Computed values

Within PBE, zinc-blende AlP (using the GaP cell parameters) is found to have a Hill-averaged shear modulus GH of 47.32 GPa, a Young's modulus (Voigt–Reuss–Hill average) of 118.6 GPa, an elastic constant C11 of 123.2 GPa, an elastic constant C12 of 58.41 GPa and an elastic constant C44 of 61.00 GPa.

Within MACE-MPA-0 (machine-learned potential), Ca₂FeNbO₆ (No. 123) is found to have a V/N of 12.7 Å^3/atom.